DFT results

Calculations on the etch step (*O)2SiF2 + ClF3(g) → (*O)SiF3 + *OClF2 (ClF3 breaking the Si-O back bond) on α-quartz SiO2(0001) with 9.7 geminal silanols per nm² (1.44 nm² cell) with r2SCAN+rVV10 yield a calculated initial thin-slab band gap including surface states of 6.22 eV and a calculated electronic band gap of the product-adsorbed thin slab, with surface states included of 3.28 eV.